Calculated properties

With GGA-PBEsol, we obtain for Ni7RhAl8 (Fd-3m) (far pair) a density of states within about 0.4 eV of the Fermi level of 0.444 states/eV per atom and an interaction energy of the pair (negative for attraction) of 0.033 eV.

With r²SCAN, we obtain for Ir4Sb4Te3S (R3) a volume of 21.5 Å³/atom.

With WC, we obtain for TaPd (P4/nmm) a computed band gap of 0.00 eV.

Calculations on YAl4Sn (F-43m) with GGA-PBEsol yield a density of states within about 0.4 eV of the Fermi level of 0.594 states/eV per atom.

With RPA@r2SCAN, we obtain for Ta3V3RhNi (R3) an energy of mixing from V6RhNi and Ta6RhNi in the Pm-3 structure of 12.20 meV/atom.

Calculations on Cu substituting for Hg in CdHgZn2Se4 (Pm) (1 in 4) with LC-ωPBE (remark: doubtful) yield a computed widest gap near the Fermi level of 4.684 eV.

Calculations on CsVSSe2 (P-1) with HSE (remark: doubtful: the cell's symmetry or starting geometry may have kept it from a lower structure) yield a computed band gap of 0.95 eV.

With GGA-PBEsol, we obtain for RbPbTlBr6 (P312) a shear modulus (Hill average) of 3.21 GPa, a Young's modulus (Hill average) of 8.72 GPa, an elastic constant C11 of 20.86 GPa, an elastic constant C12 of 14.69 GPa and an elastic constant C13 of 7.79 GPa.

With SevenNet-l3i5 (machine-learned potential), we obtain for the neutral v_O defect (next to 2 Ti and 1 Zr) in zirconium titanate (I4_1md) (36-atom cell, from the pure elements) a formation energy of 4.79 eV.

With HSE, we obtain for the Ti_Al defect in BiAlO3 (P4mm) (1 in 8) a computed widest gap near the Fermi level of 2.353 eV, a computed gap between filled and empty levels of 0.384 eV, a net spin moment of the cell of 1 μB and a largest spin moment on one atom of 0.836 μB.

With HSE, we obtain for K2Na2SSe (P4mm) a computed widest gap near the Fermi level of 3.206 eV and a computed gap between filled and empty levels of 3.206 eV.

With AM05, we obtain for HfSc2Pt2Ag3 (Amm2) a density of states within about 0.4 eV of the Fermi level of 0.586 states/eV per atom.